At the r²SCAN level, an In atom (bonded to 5 O; 3.89 Å from the defect) at an O vacancy holding two H (charge 0; as two H on metals; the missing O was bonded to 2 In and 1 Ga; nearest metals Ga at 1.7 Å, In at 2.0 Å, In at 2.4 Å, Ga at 3.3 Å and Zn at 3.8 Å) in low-density non-crystalline InGaZnO4 (mass density 4.75 g/cm³) (remark: not checked against measurements; a learned potential made the glass; with the core hole its sign may differ) shows an initial-state In 1s binding-energy shift (relative to its element's mean in the defect-free film) of -0.22 eV and an initial-state In 1s binding-energy shift (relative to the same atom without the defect) of -0.35 eV.